Simulation summary

Crystal, Space group, Method, Result
Li3Zn3GaAs4, P-43m, r2SCAN meta-GGA, density 4.86 g/cm³; cohesive energy 2.70 eV/atom
LiGdMgN2, P2/m, r2SCAN meta-GGA, density 5.78 g/cm³; energy above competing phases 58 meV/atom; cohesive energy 4.50 eV/atom
Pd6AuAl, C2/m, r2SCAN meta-GGA, density 11.90 g/cm³; energy above competing phases 20 meV/atom; cohesive energy 4.31 eV/atom; states at Fermi level 0.63 per eV per atom
SiAs2Te4, R-3m, r2SCAN+rVV10, density 6.07 g/cm³; energy above competing phases 112 meV/atom; cohesive energy 2.91 eV/atom; states at Fermi level 0.03 per eV per atom
Y2Po3, Fddd, r2SCAN meta-GGA, density 7.11 g/cm³; energy above competing phases -85 meV/atom; cohesive energy 4.33 eV/atom
TlAgI2, I4/mcm, r2SCAN+rVV10, density 7.14 g/cm³; cohesive energy 2.62 eV/atom
CuZrNS, R-3m, r2SCAN meta-GGA, density 5.83 g/cm³; energy above competing phases 55 meV/atom; cohesive energy 5.60 eV/atom
LaCu2Si, P63/mmc, r2SCAN meta-GGA, density 6.56 g/cm³; energy above competing phases 83 meV/atom; cohesive energy 4.52 eV/atom; states at Fermi level 0.38 per eV per atom